compound	case	theory	remark	log10(k/s⁻¹) for barrier crossing from the adsorbed state at 25 °C	log10(k/s⁻¹) for barrier crossing from the adsorbed state at 250 °C	log10(k/s⁻¹) for barrier crossing from the adsorbed state at 600 °C
amorphous SiO<sub>2</sub> carrying 2.1 O-bound trimethylsilyl groups and 2.1 OH on each square nanometer	etch step (*O)3Si(OSi(CH3)3) + HF(g) + HF(g) → (*O)3SiF + HF(g) + Si(CH3)3(OH)(g) (HF replacing OSi(CH3)3, with a second HF as the proton's relay), Si site with initial Si-O bond lengths of 1.59, 1.61, 1.65 and 1.65 Å, cleavage of the 1.59 Å bond, 1.45 nm² surface cell	transition-state theory on HSE06-D3(BJ)//r2SCAN+rVV10	r2SCAN+rVV10 missed its lab check on barriers; one patch of a glass that a learned potential made; one site of one small amorphous model; the products lie above the transition state	-4.2	2.5	6.1